Simulation summary

r²SCAN+rVV10//rev-vdW-DF2 run on the reaction Rh(CH2CHCHCH2)(Cp)* → Rh(CH2CHCHCH2)* + (Cp)* on Rh(100) (remark: the same calculation in rev-vdW-DF2 missed its lab check; an adsorbate's ring lies on the surface, and has nearly left its metal; it probably has a faster way to split) finished: reaction barrier measured from the adsorbed reactant = 0.72 eV
r²SCAN+rVV10//rev-vdW-DF2 run on the reaction chd* → cyclo[CH2CHCHCHCHCH]* + H* on Ru(0001) precovered with 4.9 C2H5 per nm², 1.02 nm² cell, chd: 1,3-cyclohexadiene (remark: the same calculation in rev-vdW-DF2 missed its lab check on clean surfaces' barriers; the layer has a lower arrangement that the search missed; the layer rearranges into a higher form than its reference, and a lower one may exist; the search may have missed a lower arrangement of the layer) finished: reaction barrier measured from the adsorbed reactant = 0.20 eV, transition-state energy relative to that on the clean surface, both referenced to the gas phase = 2.00 eV
RPBE//rev-vdW-DF2 run on Ir(CH2CHCH2)3* → Ir(CH2CHCH2)2(CH2CHCH)* + H* on Ir(111) precovered with 1.9 CH2CHCH2/nm², cell cross-section 1.61 nm^2 (remark: the reactant is unbound in this method, so this means little) finished: reaction barrier measured from the adsorbed reactant = 0.08 eV
r²SCAN+rVV10//rev-vdW-DF2 run on surface scission of the Al–N(CH3)3 bond, Al(N(CH3)3)* → Al* + N(CH3)3*, on RuAl(110) with mixed Al/Ru termination (remark: the same calculation in rev-vdW-DF2 missed its lab check; the slab's lower magnetic state isn't used) finished: reaction barrier measured from the adsorbed reactant = 0.89 eV
rev-vdW-DF2 run on the reaction Al(C2H5)Cl* → Al(C2H5)* + Cl* on Al-terminated NiAl(100) (remark: this method missed its lab check) finished: reaction barrier measured from the adsorbed reactant = 0.11 eV
r²SCAN+rVV10//rev-vdW-DF2 run on reaction MoH2Cp2* → MoH2(Cp)* + (Cp)* on Mo(110) (remark: the same calculation in rev-vdW-DF2 missed its lab check; an adsorbate's ring lies on the surface, and has nearly left its metal; it probably has a faster way to split) finished: reaction barrier measured from the adsorbed reactant = 0.30 eV
optB88-vdW//rev-vdW-DF2 run on reaction HCl* → Cl* + H* on Al/Cu-terminated θ-CuAl2(101) (remark: the same calculation in rev-vdW-DF2 missed its lab check) finished: reaction barrier measured from the adsorbed reactant = 0.10 eV, apparent activation barrier, referenced to the gas-phase reactant = -0.18 eV